Simulation summary

Formula & Symmetry & Case & experiment & Functional & Remark & Result \\
\hline
ordered Cd₀.₅Zn₀.₅Se(112̄0) surface & R3m & 8.3 Å thin film & - & r²SCAN & - & surface energy 0.34 J/m2 \\
Ge₅SiP₆ & Cm & - & - & MACE-MPA-0+D3(BJ) (machine-learned potential) & - & formation energy -0.03 eV/atom \\
gallium phosphide(110) surface & - & 9.6 Å thin film & electron affinity 3.45 eV (single crystal, (110) face, cleaved surface, approximate preliminary value, photoemission) & GGA-PBEsol & - & electron affinity 4.46 eV \\
rutile TiO2 & P42/mnm & Sb substituting for Ti, 1 in 8 & - & GGA-PBEsol & doubtful: the moment doesn't fit the electron count, so bands are partly filled on this k-mesh & net spin moment of the cell 0.738 μB; largest spin moment on one atom 0.154 μB \\
Al₃As₂Sb & P3m1 & neutral antimony vacancy (V_Sb) (site 2 of 2), simulation box of 36 atoms & - & RPBE+D3 & doubtful: the moment doesn't fit the electron count, so bands are partly filled on this k-mesh & net spin moment of the cell 0.868 μB; largest spin moment on one atom 0.063 μB \\
tungsten dioxydibromide & Pmma & - & WO2Br2 (phase not stated): formation enthalpy -710.4 kJ/mol (single crystal) & DFT-LDA & doubtful: it includes the strain energy of another functional's geometry & formation energy -1.76 eV/atom \\
ordered Hf₀.₅Zr₀.₅O₂ & P4̄m2 & neutral oxygen vacancy (V_O) (next to 2 Zr), simulation box of 24 atoms & - & PW91 & - & theoretical widest gap near the Fermi level 2.705 eV; theoretical gap between filled and empty levels 1.085 eV \\
ordered Hf₀.₅Ti₀.₅O₂(001) surface & P2/c & 10.2 Å thin film & - & GGA-PBE & - & ionization energy 6.05 eV \\